DFT results

a Si dangling bond (backed by two N and one O) near the interface of Si4O5N2 on Si(001), 4.1 Å into the amorphous Si4O5N2 from interface 1, total charge 0, reaction: Si-H + HF → Si-F + H2
functional: RPBE
remark: one path at one site in one model; an end point may not be fully relaxed; more than one step, with one saddle converged; not checked against measurements
forward activation energy: 1.04 eV

amorphous gallium zinc oxide with an atomic Ga:Zn ratio of 2:1, O atom (neighbours Ga at 1.82 Å (which has 3 O), Zn at 1.89 Å (4 O), Ga at 1.95 Å (5 O); 3.1 Å from the defect) at an O vacancy holding one H (charge 0; as H on metal; the missing O was bonded to 3 Ga; nearest metals Ga at 1.7 Å, Ga at 1.7 Å, Ga at 2.0 Å, Ga at 3.3 Å and Zn at 3.4 Å)
functional: r²SCAN
remark: not checked against measurements; a learned potential made the glass; this form is never the stable one in HSE06
¹⁷O isotropic hyperfine coupling constant: -62.9 MHz
smallest-magnitude ¹⁷O A-tensor principal component: -47.3 MHz
intermediate-magnitude principal value of the ¹⁷O hyperfine tensor: -47.5 MHz
largest-magnitude ¹⁷O A-tensor principal component: -94.0 MHz

gas-phase reaction Ru(C2H5)Cp(CO)2 + Si(OH)(NH2)3 → Ru(OSi(NH2)3)Cp(CO)2 + C2H6, second reactant: a molecular model of a silanol on nitride; surface modeled: silicon nitride
functional: transition-state theory with Eckart tunneling on PW6B95-D3(BJ)//ωB97X-D3(BJ)
remark: not checked against measurements
log10 k_HPL at 100 °C (k in cm³/molecule/s): -43.6
log10 k_HPL at 200 °C (k in cm³/molecule/s): -37.9
log10 k_HPL at 300 °C (k in cm³/molecule/s): -34.1
log10 k_HPL at 400 °C (k in cm³/molecule/s): -31.5

SiO2(101) (α-cristobalite, 4.9 single silanols/nm²), reaction O-H* + SiMeCl3 → O-SiMeCl2* + HCl (first ligand exchange), A_cell = 1.63 nm²
functional: transition-state theory on HSE06-D3(BJ)//r2SCAN+rVV10
remark: r2SCAN+rVV10 missed its lab check on barriers
decadic logarithm of the unimolecular rate constant (s⁻¹) for reaction of the adsorbed complex at 300 °C: 3.7
decadic logarithm of the unimolecular rate constant (s⁻¹) for reaction of the adsorbed complex at 400 °C: 4.9